HSE06 predicts that the Ag2GeTe2S (110) surface in No. 36 (top layer GeTeS, then Ag, from the bulk band edges) has an ionization energy of 5.5 eV.
HSE06 predicts that the BaSi2O4(OH)2·2H2O (001) surface in No. 14 (top layer H (out of O3H), then O (out of SiOH), H, SiH (out of SiOH), H, 3 O (out of O3H) and BaO, from the bulk band edges) has an ionization energy of 8.0 eV.
r²SCAN+U gives the double perovskite Sr2MnMoO6 (001) surface in No. 14 (top layer O, then 2 Sr, from the bulk band edges) an ionization energy of 3.1 eV.
HSE06 gives the TlMnAs3S6 (11-20) surface in No. 159 (top layer S, then As, S, S (out of AsS), As and TlMnS, from the bulk band edges) an ionization energy of 6.3 eV.
r²SCAN+U predicts that the Mg2V3O8 (110) surface in No. 12 (top layer O, then O and MgV, from the bulk band edges) has an ionization energy of 5.8 eV.
HSE06 predicts that the CuAu-ordered GaAs0.5P0.5 (001) surface in No. 115 (top layer half a layer of Ga, then P, from the bulk band edges) has an ionization energy of 5.2 eV.
r²SCAN+rVV10 gives the ordered Ba0.5Sr0.5Se0.5S0.5 (10-11) surface in No. 160 (top layer half a layer of Se, then Sr, from the bulk band edges) an ionization energy of 5.6 eV.
HSE06 predicts that the (110) surface of CuCr2O4 in I41/amd (ending in Cu over 2 O, from the bulk band edges) has an ionization energy of 6.5 eV.
HSE06 gives the ordered GeSe0.875S0.125 (001) surface in No. 2 (top layer 4 Ge, then 4 Se, from the bulk band edges) an ionization energy of 5.0 eV.
r2SCAN gives the Li2SrGeS4 (101) surface in No. 121 (top layer half a layer of Sr, then S, from the bulk band edges) an ionization energy of 4.8 eV.
HSE06 gives the Lu2Ge2O7 (100) surface in No. 92 (top layer O, then O, O and LuGeO, from the bulk band edges) an ionization energy of 9.7 eV.
HSE06 gives the (121) surface of Ca3GeO in Pnma (ending in 4 Ca over Ca, from the bulk band edges) (remark: The ionisation energy lies outside the usual range, so it may be wrong) an ionization energy of 1.8 eV.